Calculated properties

O/Re(1 ML)/Os(0001)
functional: PET-MAD (a learned potential)
E_ads(O) at 1/4 ML: -4.38 eV
O adsorption energy (θ = 1/4 → 1/2 ML): -4.44 eV
adsorption energy E_ads of the O added between 1/2 and 1 ML: -3.80 eV
surface-normal vibrational wavenumber of O at 1/4 ML: 525 cm-1

oxygen adsorbed on +3.5%-strained Pt(111) with a subsurface Ag layer
functional: PET-MAD (a learned potential)
E_ads(O) at 1/4 ML: -2.56 eV
O adsorption energy (θ = 1/4 → 1/2 ML): -1.61 eV
adsorption energy E_ads of the O added between 1/2 and 1 ML: -0.213 eV
surface-normal vibrational wavenumber of O at 1/4 ML: 380 cm-1

oxygen adsorbed on a single atomic layer of platinum over iridium on palladium (111) subjected to +0.5% strain
functional: BEEF-vdW (Quantum ESPRESSO, k points: 12)
E_ads(O) at 1/4 ML: -0.892 eV
O adsorption energy (θ = 1/4 → 1/2 ML): -0.538 eV
adsorption energy E_ads of the O added between 1/2 and 1 ML: 0.175 eV
surface-normal vibrational wavenumber of O at 1/4 ML: 413 cm-1

O/Co(1 ML)/Cu(111)
functional: r²SCAN (our DFT code, four layers)
E_ads(O) at 1/4 ML: -3.21 eV
work-function change Δφ at 1/4 monolayer: -0.028 eV
surface-normal vibrational wavenumber of O at 1/4 ML: 479 cm-1

chemisorbed O on 1 ML Rh/Cu(111) strained by +1.5%
functional: PET-MAD (a learned potential)
E_ads(O) at 1/4 ML: -2.94 eV
O adsorption energy (θ = 1/4 → 1/2 ML): -2.15 eV
adsorption energy E_ads of the O added between 1/2 and 1 ML: -0.53 eV
surface-normal vibrational wavenumber of O at 1/4 ML: 570 cm-1

oxygen adlayer on Al(111) with the second metal layer replaced by V
functional: PET-MAD (a learned potential)
E_ads(O) at 1/4 ML: -5.28 eV
O adsorption energy (θ = 1/4 → 1/2 ML): -5.36 eV
adsorption energy E_ads of the O added between 1/2 and 1 ML: -6.08 eV
surface-normal vibrational wavenumber of O at 1/4 ML: 353 cm-1

oxygen adsorbed on a single atomic layer of lithium over palladium on aluminum (111) subjected to +2% strain
functional: PET-MAD (a learned potential)
E_ads(O) at 1/4 ML: -4.75 eV
O adsorption energy (θ = 1/4 → 1/2 ML): -3.66 eV
adsorption energy E_ads of the O added between 1/2 and 1 ML: -2.27 eV
surface-normal vibrational wavenumber of O at 1/4 ML: 264 cm-1

oxygen adsorbed on a single atomic layer of beryllium over copper on nickel (111) subjected to -3% strain
functional: PET-MAD (a learned potential)
E_ads(O) at 1/4 ML: -5.25 eV
O adsorption energy (θ = 1/4 → 1/2 ML): -5.75 eV
adsorption energy E_ads of the O added between 1/2 and 1 ML: -5.04 eV
surface-normal vibrational wavenumber of O at 1/4 ML: 436 cm-1

oxygen on Re(0001) at +2% strain
functional: the mean of r²SCAN and BEEF-vdW
E_ads(O) at 1/4 ML: -3.70 eV
O adsorption energy (θ = 1/4 → 1/2 ML): -3.56 eV
adsorption energy E_ads of the O added between 1/2 and 1 ML: -3.08 eV
surface-normal vibrational wavenumber of O at 1/4 ML: 523 cm-1
energy change on swapping the surface and subsurface layers under oxygen: 0.00 eV per atom

oxygen on Ir(111) at +4.5% strain
functional: r²SCAN (our DFT code, free layers: 2, k points: 12, layers: 4)
E_ads(O) at 1/4 ML: -2.33 eV
work-function change Δφ at 1/4 monolayer: -0.064 eV
surface-normal vibrational wavenumber of O at 1/4 ML: 407 cm-1

O on Ta(110) under +2% strain
functional: HSE06 (VASP)
E_ads(O) at 1/4 ML: -5.46 eV
work-function change Δφ at 1/4 monolayer: -0.43 eV

chemisorbed oxygen on Pt(111)
functional: r²SCAN (VASP)
E_ads(O) at 1/4 ML: -1.33 eV
work-function change Δφ at 1/4 monolayer: 0.15 eV

oxygen adsorbed on +1%-strained Re(0001) with a subsurface Ru layer
functional: the mean of r²SCAN and BEEF-vdW
E_ads(O) at 1/4 ML: -3.62 eV
O adsorption energy (θ = 1/4 → 1/2 ML): -3.50 eV
adsorption energy E_ads of the O added between 1/2 and 1 ML: -3.20 eV
work-function change Δφ at 1/4 monolayer: 0.05 eV
energy change on swapping the surface and subsurface layers under oxygen: 0.091 eV per atom

oxygen on Rh(111) at -1.3% strain
functional: BEEF-vdW (VASP, free layers: 2, k points: 12, layers: 4)
E_ads(O) at 1/4 ML: -1.76 eV
O adsorption energy (θ = 1/4 → 1/2 ML): -1.35 eV
adsorption energy E_ads of the O added between 1/2 and 1 ML: -0.316 eV
work-function change Δφ at 1/4 monolayer: 0.72 eV
surface-normal vibrational wavenumber of O at 1/4 ML: 473 cm-1

+2% strained Pt/Pt/Ta(110) slab with adsorbed O atoms
functional: PET-MAD (a learned potential)
E_ads(O) at 1/4 ML: -2.81 eV
O adsorption energy (θ = 1/4 → 1/2 ML): -2.09 eV
adsorption energy E_ads of the O added between 1/2 and 1 ML: -0.953 eV
surface-normal vibrational wavenumber of O at 1/4 ML: 346 cm-1

chemisorbed O on 1 ML of Rh on Re-covered Pt(111)
functional: PET-MAD (a learned potential)
E_ads(O) at 1/4 ML: -2.68 eV
O adsorption energy (θ = 1/4 → 1/2 ML): -2.14 eV
adsorption energy E_ads of the O added between 1/2 and 1 ML: -1.19 eV
surface-normal vibrational wavenumber of O at 1/4 ML: 427 cm-1

oxygen adsorbed on -2.5%-strained Al(111) with a subsurface Ir layer
functional: PET-MAD (a learned potential)
E_ads(O) at 1/4 ML: -5.09 eV
O adsorption energy (θ = 1/4 → 1/2 ML): -5.79 eV
adsorption energy E_ads of the O added between 1/2 and 1 ML: -6.44 eV
surface-normal vibrational wavenumber of O at 1/4 ML: 459 cm-1

chemisorbed O on 1 ML Ni/Cu(111) strained by -2%
functional: PET-MAD (a learned potential)
E_ads(O) at 1/4 ML: -3.77 eV
O adsorption energy (θ = 1/4 → 1/2 ML): -2.70 eV
adsorption energy E_ads of the O added between 1/2 and 1 ML: -0.966 eV
surface-normal vibrational wavenumber of O at 1/4 ML: 539 cm-1

oxygen adsorbed on -2%-strained W(110) with a subsurface Re layer
functional: PET-MAD (a learned potential)
E_ads(O) at 1/4 ML: -5.06 eV
O adsorption energy (θ = 1/4 → 1/2 ML): -5.05 eV
adsorption energy E_ads of the O added between 1/2 and 1 ML: -4.54 eV
surface-normal vibrational wavenumber of O at 1/4 ML: 533 cm-1

oxygen on Al(111) at +10.8% strain
functional: BEEF-vdW (VASP, free layers: 2, k points: 12, layers: 4)
E_ads(O) at 1/4 ML: -4.23 eV
O adsorption energy (θ = 1/4 → 1/2 ML): -4.69 eV

O/Re(1 ML)/Pt(111)
functional: PET-MAD (a learned potential)
E_ads(O) at 1/4 ML: -4.67 eV
O adsorption energy (θ = 1/4 → 1/2 ML): -4.41 eV
adsorption energy E_ads of the O added between 1/2 and 1 ML: -3.80 eV
surface-normal vibrational wavenumber of O at 1/4 ML: 498 cm-1

O on Fe(110) under +2% strain
functional: r²SCAN (VASP)
E_ads(O) at 1/4 ML: -3.62 eV
O adsorption energy (θ = 1/4 → 1/2 ML): -2.57 eV
adsorption energy E_ads of the O added between 1/2 and 1 ML: -1.49 eV
work-function change Δφ at 1/4 monolayer: 0.37 eV
surface-normal vibrational wavenumber of O at 1/4 ML: 480 cm-1

chemisorbed O on 1 ML of Al on Os-covered Pd(111)
functional: RPA (GPAW)
E_ads(O) at 1/4 ML: -4.66 eV
O adsorption energy (θ = 1/4 → 1/2 ML): -4.68 eV

chemisorbed O on 1 ML of Pt on Os-covered Au(111)
functional: PET-MAD (a learned potential)
E_ads(O) at 1/4 ML: -2.58 eV
O adsorption energy (θ = 1/4 → 1/2 ML): -1.76 eV
adsorption energy E_ads of the O added between 1/2 and 1 ML: -0.916 eV
surface-normal vibrational wavenumber of O at 1/4 ML: 357 cm-1